DFT results

We ran DFT (PBEsol) on NbCr7 (space group I4/mmm) and found that its elastic constant C33 is 469.5 GPa, its elastic constant C44 is 82.30 GPa, its Poisson's ratio (Hill average) is 0.317, its longitudinal speed of sound in a polycrystal is 7.141 km/s, its transverse speed of sound in a polycrystal is 3.699 km/s and its elastic Debye temperature is 539.0 K. We ran DFT (PBEsol) on NiRu<sub>3</sub>Ti<sub>2</sub> (space group R-3m) and found that its elastic constant C33 is 380.8 GPa, its elastic constant C44 is 88.15 GPa, its Drude plasma energy (mean over directions) is 3.377 eV, its Drude plasma energy (in the basal plane) is 3.480 eV, its Drude plasma energy (along c) is 3.160 eV and its resistivity times mean free path, ρλ (mean over directions) is 9.548 10⁻¹⁶ Ω m². We ran DFT (PBEsol) on Ta2MoAlN2 (space group P4/nmm) and found that its elastic constant C33 is 308.4 GPa, its elastic constant C44 is 146.9 GPa, its Poisson's ratio (Hill average) is 0.249, its longitudinal speed of sound in a polycrystal is 6.196 km/s, its transverse speed of sound in a polycrystal is 3.582 km/s and its elastic Debye temperature is 516.0 K. We ran DFT (PBEsol) on BaNSnSr<sub>2</sub> (space group P4/mmm) and found that its elastic constant C33 is 55.76 GPa, its elastic constant C44 is 28.49 GPa, its Drude plasma energy (mean over directions) is 3.144 eV, its Drude plasma energy (in the basal plane) is 2.724 eV, its Drude plasma energy (along c) is 3.849 eV and its resistivity times mean free path, ρλ (mean over directions) is 18.36 10⁻¹⁶ Ω m². When F<sub>6</sub>GaNaSn (space group P3) is calculated with r²SCAN+rVV10, the elastic constant C33 is 40.66 GPa, the elastic constant C44 is 13.23 GPa, the Poisson's ratio (Hill average) is 0.270, the longitudinal speed of sound in a polycrystal is 3.532 km/s, the transverse speed of sound in a polycrystal is 1.984 km/s and the elastic Debye temperature is 279.2 K. When LaAgIn5 (space group P4/mmm) is calculated with DFT (PBEsol), the elastic constant C33 is 90.35 GPa, the elastic constant C44 is 20.27 GPa, the Poisson's ratio (Hill average) is 0.327, the longitudinal speed of sound in a polycrystal is 3.421 km/s, the transverse speed of sound in a polycrystal is 1.736 km/s and the elastic Debye temperature is 198.2 K. We ran DFT (PBEsol) on V₃AgCu (space group I4mm) and found that its elastic constant C33 is 224.8 GPa, its elastic constant C44 is 63.37 GPa, its Drude plasma energy (mean over directions) is 3.919 eV, its Drude plasma energy (in the basal plane) is 4.138 eV, its Drude plasma energy (along c) is 3.438 eV and its resistivity times mean free path, ρλ (mean over directions) is 10.10 10⁻¹⁶ Ω m². We ran DFT (PBEsol) on AlScZr<sub>2</sub> (space group P4/mmm) and found that its elastic constant C33 is 136.7 GPa, its elastic constant C44 is 68.71 GPa, its Drude plasma energy (mean over directions) is 3.337 eV, its Drude plasma energy (in the basal plane) is 3.192 eV, its Drude plasma energy (along c) is 3.611 eV and its resistivity times mean free path, ρλ (mean over directions) is 15.34 10⁻¹⁶ Ω m².